First-principles data

When bis(N,N'-diisopropylacetamidinato)cobalt adsorbed on methylated a-SiO2 (SiOCH model) with 2.8 Si-CH3 and 1.4 OH per nm² (supercell area of 1.45 nm²) is calculated with r²SCAN+rVV10 (remark: one patch of a glass that a learned potential made; the slab may have a lower form), the change in the cell's dipole moment on adsorption (positive if its positive end points outward) is 0.36 e Å, the zero-point correction to the adsorption energy is 0.05 eV and the harmonic entropy of adsorption (250 °C, 1 bar) is -236 J/(mol K).
When Co(CO)3(NO) adsorbed on bare Ru(0001) (1.01 nm² cell) is calculated with r²SCAN+rVV10, the change in the cell's dipole moment on adsorption (positive if its positive end points outward) is -0.22 e Å, the change in work function on adsorption is 0.36 eV, the zero-point correction to the adsorption energy is -0.06 eV and the harmonic entropy of adsorption (250 °C, 1 bar) is -230 J/(mol K).